Calculated properties

* VPO5 (Pnma), temperature: 300: Boltzmann equation in PET-MAD, on a structure that the potential relaxed and DFT didn't share of the lattice thermal conductivity that is tunnelling between modes at 300 K by the Boltzmann equation in a learned potential 11.96 %, share of the heat-carrying phonons' scattering that is by four-phonon collisions at 300 K by the Boltzmann equation in a learned potential 12.9 %, free path beyond which half of the heat is carried at 300 K by the Boltzmann equation in a learned potential 8.1 nm, lattice thermal conductivity along a at 300 K by the Boltzmann equation in a learned potential 2.49 W/(m K), lattice thermal conductivity along b at 300 K by the Boltzmann equation in a learned potential 6.40 W/(m K), lattice thermal conductivity along c at 300 K by the Boltzmann equation in a learned potential 2.86 W/(m K)
* Be2ZnS3 (I-4m2, tetragonal), temperature: 300: Boltzmann equation in PET-MAD, on a structure that the potential relaxed and DFT didn't share of the lattice thermal conductivity that is tunnelling between modes at 300 K by the Boltzmann equation in a learned potential 0.36 %, share of the heat-carrying phonons' scattering that is by four-phonon collisions at 300 K by the Boltzmann equation in a learned potential 5.5 %, free path beyond which half of the heat is carried at 300 K by the Boltzmann equation in a learned potential 234.9 nm, lattice thermal conductivity along a at 300 K by the Boltzmann equation in a learned potential 38.64 W/(m K), lattice thermal conductivity along b at 300 K by the Boltzmann equation in a learned potential 38.64 W/(m K), lattice thermal conductivity along c at 300 K by the Boltzmann equation in a learned potential 20.48 W/(m K)
* SnPb3Cs4 (P-43n, cubic), temperature: 300: Boltzmann equation in PET-MAD, on a structure that the potential relaxed and DFT didn't share of the lattice thermal conductivity that is tunnelling between modes at 300 K by the Boltzmann equation in a learned potential 39.00 %, share of the heat-carrying phonons' scattering that is by four-phonon collisions at 300 K by the Boltzmann equation in a learned potential 11.0 %, free path beyond which half of the heat is carried at 300 K by the Boltzmann equation in a learned potential 24.2 nm, lattice thermal conductivity along a at 300 K by the Boltzmann equation in a learned potential 0.20 W/(m K), lattice thermal conductivity along b at 300 K by the Boltzmann equation in a learned potential 0.20 W/(m K), lattice thermal conductivity along c at 300 K by the Boltzmann equation in a learned potential 0.20 W/(m K)
* BiAlSb2O8 (C2/c), temperature: 300: Boltzmann equation in PET-MAD, on a structure that the potential relaxed and DFT didn't share of the lattice thermal conductivity that is tunnelling between modes at 300 K by the Boltzmann equation in a learned potential 5.42 %, share of the heat-carrying phonons' scattering that is by four-phonon collisions at 300 K by the Boltzmann equation in a learned potential 3.6 %, free path beyond which half of the heat is carried at 300 K by the Boltzmann equation in a learned potential 26.8 nm, lattice thermal conductivity along a at 300 K by the Boltzmann equation in a learned potential 5.85 W/(m K), lattice thermal conductivity along b at 300 K by the Boltzmann equation in a learned potential 6.40 W/(m K), lattice thermal conductivity along c at 300 K by the Boltzmann equation in a learned potential 8.89 W/(m K)
* Ta2Fe4O9 (P-3c1, trigonal), temperature: 300, grain: 50: Boltzmann equation in PET-OMat, on a structure that the potential relaxed and DFT didn't share of the lattice thermal conductivity that is tunnelling between modes at 300 K by the Boltzmann equation in a learned potential 20.68 %, share of the heat-carrying phonons' scattering that is by four-phonon collisions at 300 K by the Boltzmann equation in a learned potential 8.2 %, free path beyond which half of the heat is carried at 300 K by the Boltzmann equation in a learned potential 17.8 nm, lattice thermal conductivity along a at 300 K by the Boltzmann equation in a learned potential 3.11 W/(m K), lattice thermal conductivity along b at 300 K by the Boltzmann equation in a learned potential 3.11 W/(m K), lattice thermal conductivity along c at 300 K by the Boltzmann equation in a learned potential 3.65 W/(m K)
* Pt3Pd3TeSe4S (P4_2, tetragonal), temperature: 300: Boltzmann equation in PET-MAD, on a structure that the potential relaxed and DFT didn't share of the lattice thermal conductivity that is tunnelling between modes at 300 K by the Boltzmann equation in a learned potential 5.08 %, share of the heat-carrying phonons' scattering that is by four-phonon collisions at 300 K by the Boltzmann equation in a learned potential 10.5 %, free path beyond which half of the heat is carried at 300 K by the Boltzmann equation in a learned potential 88.1 nm, lattice thermal conductivity along a at 300 K by the Boltzmann equation in a learned potential 4.01 W/(m K), lattice thermal conductivity along b at 300 K by the Boltzmann equation in a learned potential 4.01 W/(m K), lattice thermal conductivity along c at 300 K by the Boltzmann equation in a learned potential 3.68 W/(m K)
* Ga2AgSi2As5 (Imm2, orthorhombic), temperature: 300, grain: 50: Boltzmann equation in PET-MAD, on a structure that the potential relaxed and DFT didn't share of the lattice thermal conductivity that is tunnelling between modes at 300 K by the Boltzmann equation in a learned potential 1.77 %, share of the heat-carrying phonons' scattering that is by four-phonon collisions at 300 K by the Boltzmann equation in a learned potential 14.1 %, free path beyond which half of the heat is carried at 300 K by the Boltzmann equation in a learned potential 65.5 nm, lattice thermal conductivity along a at 300 K by the Boltzmann equation in a learned potential 7.53 W/(m K), lattice thermal conductivity along b at 300 K by the Boltzmann equation in a learned potential 5.07 W/(m K), lattice thermal conductivity along c at 300 K by the Boltzmann equation in a learned potential 5.93 W/(m K)
* CdAs2 (I4122), temperature: 300: Boltzmann equation in PET-MAD, on a structure that the potential relaxed and DFT didn't share of the lattice thermal conductivity that is tunnelling between modes at 300 K by the Boltzmann equation in a learned potential 2.55 %, share of the heat-carrying phonons' scattering that is by four-phonon collisions at 300 K by the Boltzmann equation in a learned potential 11.0 %, free path beyond which half of the heat is carried at 300 K by the Boltzmann equation in a learned potential 47.7 nm, lattice thermal conductivity along a at 300 K by the Boltzmann equation in a learned potential 2.57 W/(m K), lattice thermal conductivity along b at 300 K by the Boltzmann equation in a learned potential 2.57 W/(m K), lattice thermal conductivity along c at 300 K by the Boltzmann equation in a learned potential 4.51 W/(m K)
* palladium dioxide (PdO2) (Pnnm, orthorhombic), temperature: 300: Boltzmann equation in PET-MAD, on a structure that the potential relaxed and DFT didn't share of the lattice thermal conductivity that is tunnelling between modes at 300 K by the Boltzmann equation in a learned potential 0.00 %, share of the heat-carrying phonons' scattering that is by four-phonon collisions at 300 K by the Boltzmann equation in a learned potential 5.0 %, free path beyond which half of the heat is carried at 300 K by the Boltzmann equation in a learned potential 52.1 nm, lattice thermal conductivity along a at 300 K by the Boltzmann equation in a learned potential 26.58 W/(m K), lattice thermal conductivity along b at 300 K by the Boltzmann equation in a learned potential 29.61 W/(m K), lattice thermal conductivity along c at 300 K by the Boltzmann equation in a learned potential 45.06 W/(m K)
* NiPdS2 (P42/m), temperature: 300: Boltzmann equation in PET-MAD, on a structure that the potential relaxed and DFT didn't share of the lattice thermal conductivity that is tunnelling between modes at 300 K by the Boltzmann equation in a learned potential 0.58 %, share of the heat-carrying phonons' scattering that is by four-phonon collisions at 300 K by the Boltzmann equation in a learned potential 7.7 %, free path beyond which half of the heat is carried at 300 K by the Boltzmann equation in a learned potential 183.0 nm, lattice thermal conductivity along a at 300 K by the Boltzmann equation in a learned potential 27.17 W/(m K), lattice thermal conductivity along b at 300 K by the Boltzmann equation in a learned potential 27.17 W/(m K), lattice thermal conductivity along c at 300 K by the Boltzmann equation in a learned potential 27.73 W/(m K)
* Al2GaAs3 (P3m1, trigonal), temperature: 300: Boltzmann equation in PET-MAD, on a structure that the potential relaxed and DFT didn't share of the lattice thermal conductivity that is tunnelling between modes at 300 K by the Boltzmann equation in a learned potential 0.28 %, share of the heat-carrying phonons' scattering that is by four-phonon collisions at 300 K by the Boltzmann equation in a learned potential 11.7 %, free path beyond which half of the heat is carried at 300 K by the Boltzmann equation in a learned potential 213.4 nm, lattice thermal conductivity along a at 300 K by the Boltzmann equation in a learned potential 45.98 W/(m K), lattice thermal conductivity along b at 300 K by the Boltzmann equation in a learned potential 45.98 W/(m K), lattice thermal conductivity along c at 300 K by the Boltzmann equation in a learned potential 36.17 W/(m K)
* Ga7Ag3Sr8Ge36 (R3, rhombohedral), temperature: 300: Boltzmann equation in PET-MAD, on a structure that the potential relaxed and DFT didn't share of the lattice thermal conductivity that is tunnelling between modes at 300 K by the Boltzmann equation in a learned potential 60.13 %, share of the heat-carrying phonons' scattering that is by four-phonon collisions at 300 K by the Boltzmann equation in a learned potential 7.0 %, free path beyond which half of the heat is carried at 300 K by the Boltzmann equation in a learned potential 2.9 nm, lattice thermal conductivity along a at 300 K by the Boltzmann equation in a learned potential 0.38 W/(m K), lattice thermal conductivity along b at 300 K by the Boltzmann equation in a learned potential 0.38 W/(m K), lattice thermal conductivity along c at 300 K by the Boltzmann equation in a learned potential 0.39 W/(m K)
* Ca2TeO5 (Pna2_1, orthorhombic), temperature: 300: Boltzmann equation in PET-MAD, on a structure that the potential relaxed and DFT didn't share of the lattice thermal conductivity that is tunnelling between modes at 300 K by the Boltzmann equation in a learned potential 61.46 %, share of the heat-carrying phonons' scattering that is by four-phonon collisions at 300 K by the Boltzmann equation in a learned potential 10.4 %, free path beyond which half of the heat is carried at 300 K by the Boltzmann equation in a learned potential 1.7 nm, lattice thermal conductivity along a at 300 K by the Boltzmann equation in a learned potential 1.15 W/(m K), lattice thermal conductivity along b at 300 K by the Boltzmann equation in a learned potential 0.94 W/(m K), lattice thermal conductivity along c at 300 K by the Boltzmann equation in a learned potential 1.12 W/(m K)
* BaSr2Ta2Si2N8 (Pca21), temperature: 300: Boltzmann equation in PET-MAD, on a structure that the potential relaxed and DFT didn't share of the lattice thermal conductivity that is tunnelling between modes at 300 K by the Boltzmann equation in a learned potential 42.48 %, share of the heat-carrying phonons' scattering that is by four-phonon collisions at 300 K by the Boltzmann equation in a learned potential 11.5 %, free path beyond which half of the heat is carried at 300 K by the Boltzmann equation in a learned potential 13.2 nm, lattice thermal conductivity along a at 300 K by the Boltzmann equation in a learned potential 1.00 W/(m K), lattice thermal conductivity along b at 300 K by the Boltzmann equation in a learned potential 1.02 W/(m K), lattice thermal conductivity along c at 300 K by the Boltzmann equation in a learned potential 1.32 W/(m K)
* GaLiGe2N4 (I-42m, tetragonal), temperature: 300: Boltzmann equation in PET-MAD, on a structure that the potential relaxed and DFT didn't share of the lattice thermal conductivity that is tunnelling between modes at 300 K by the Boltzmann equation in a learned potential 0.41 %, share of the heat-carrying phonons' scattering that is by four-phonon collisions at 300 K by the Boltzmann equation in a learned potential 1.7 %, free path beyond which half of the heat is carried at 300 K by the Boltzmann equation in a learned potential 194.6 nm, lattice thermal conductivity along a at 300 K by the Boltzmann equation in a learned potential 74.41 W/(m K), lattice thermal conductivity along b at 300 K by the Boltzmann equation in a learned potential 74.41 W/(m K), lattice thermal conductivity along c at 300 K by the Boltzmann equation in a learned potential 69.38 W/(m K)
* Li12N2Cl3F3 (Ia-3d, cubic), temperature: 300: Boltzmann equation in PET-MAD, on a structure that the potential relaxed and DFT didn't share of the lattice thermal conductivity that is tunnelling between modes at 300 K by the Boltzmann equation in a learned potential 50.38 %, share of the heat-carrying phonons' scattering that is by four-phonon collisions at 300 K by the Boltzmann equation in a learned potential 14.7 %, free path beyond which half of the heat is carried at 300 K by the Boltzmann equation in a learned potential 9.6 nm, lattice thermal conductivity along a at 300 K by the Boltzmann equation in a learned potential 1.58 W/(m K), lattice thermal conductivity along b at 300 K by the Boltzmann equation in a learned potential 1.58 W/(m K), lattice thermal conductivity along c at 300 K by the Boltzmann equation in a learned potential 1.58 W/(m K)